Compound & System & Theory & Result \\
\hline
initial complex of ScBr3 with SiF4 on the gas-phase ligand-exchange pathway to ScBr2F + SiBrF3 & S = 0 & ωB97X-D3(BJ) & r(Sc–Br) of the scissile bond 2.43 angstrom; MBO of the Sc–Br bond that breaks in the reaction 1.04; r(Si–F) of the scissile bond 1.62 angstrom; MBO of the Si–F bond that breaks in the reaction 0.94; Sc–F distance (bond formed in the reaction) 2.21 angstrom; Mayer bond order of the Sc–F bond formed in the reaction 0.18 \\
intermediate minimum on the potential energy surface for the gas-phase ligand exchange Sc(CH3)2Br + Al(CH3)3 → Sc(CH3)3 + Al(CH3)2Br & 2S+1 = 1, both reactant-side and product-side bonds present & ωB97X-D3(BJ) & r(Sc–Br) of the scissile bond 2.58 angstrom; MBO of the Sc–Br bond that breaks in the reaction 0.63; r(Al–C) of the scissile bond 2.08 angstrom; MBO of the Al–C bond that breaks in the reaction 0.68; Sc–C distance (bond formed in the reaction) 2.29 angstrom; Mayer bond order of the Sc–C bond formed in the reaction 0.52 \\